Computed values

Q: What does HSE06 give for AsCrCuO<sub>6</sub> (P4<sub>2</sub>nm)?
A: The computed band gap is 1.49 eV.

Q: What does HSE06 give for Ac<sub>2</sub>CeK<sub>3</sub>O<sub>6</sub> (C2/m)?
A: The computed band gap is 2.57 eV.

Task: estimate the HSE06 result for C3H10Cl5Hg2N (P-1).
Answer: computed band gap 4.16 eV

Q: What does r2SCAN give for B<sub>2</sub>Co<sub>4</sub>Ta (Cmmm)?
A: The computed band gap is 0.00 eV.

Task: estimate the GW (G0W0 from HSE06) result for CaMgGe (Pnma).
Answer: computed band gap 0.57 eV

Q: What does HSE06 give for C<sub>24</sub>H<sub>16</sub>Au<sub>2</sub>N<sub>8</sub>Pt (P-1)?
A: The computed band gap is 2.59 eV.

Task: estimate the HSE06 result for CoFrO<sub>8</sub>S<sub>2</sub> (P-1).
Answer: computed band gap 2.70 eV

Task: estimate the HSE06 result for TlAc(BO3)2 (C2/c).
Answer: computed band gap 2.64 eV

Task: estimate the r2SCAN result for MoCrIr6 (P-6m2).
Answer: computed band gap 0.00 eV

Q: What does HSE06 give for BiK<sub>3</sub>Se<sub>6</sub>Tm<sub>2</sub> (C2/m) (remark: 4f levels left out)?
A: The computed band gap is 3.35 eV.

Task: estimate the HSE06 result for As<sub>2</sub>GdMn<sub>2</sub>O<sub>2</sub>Pu (P4mm).
Answer: computed band gap 1.25 eV

Q: What does HSE06 give for GdCl<sub>3</sub>·6H<sub>2</sub>O (P2/c)?
A: The computed band gap is 7.00 eV.

Task: estimate the HSE06 result for BiCeCl<sub>6</sub> (C2/m).
Answer: computed band gap 4.27 eV

Task: estimate the HSE06 result for Ag<sub>2</sub>Ba<sub>2</sub>PSb (P-6m2).
Answer: computed band gap 0.51 eV

Q: What does HSE06 give for S<sub>8</sub>SrTa<sub>4</sub> (P-1)?
A: The computed band gap is 0.00 eV.

Task: estimate the HSE06 result for C<sub>8</sub>H<sub>10</sub>N<sub>4</sub> (P2<sub>1</sub>/c).
Answer: computed band gap 3.89 eV